DFT results

Crystal, Space group, experiment, Theory, Remark, Result
rhombohedral La(HCO2)3, R3m, -, r²SCAN, -, net spin moment 0.0 μB per atom
triclinic As7HfIn24Se24, P1, -, r²SCAN+rVV10, the magnetic order is undecided, net spin moment 0.0 μB per atom
cubic OsReTi2 (210), Fm-3m, -, r²SCAN+rVV10, -, γ_surf 3.7 J/m2
beta-Cl2Mg, P-3m1, "Cl2Mg (R-3m): cohesive energy 247 kcal/mol (total bonding energy per mole of formula units); Cl2Mg (hexagonal, R-3m): density 2320 kg/m³ (298 K)", r²SCAN+rVV10, -, mass density 2.39 g/cm^3; formation energy with respect to competing phases -1445 meV atom⁻¹; cohesive energy E_c 3.71 eV per atom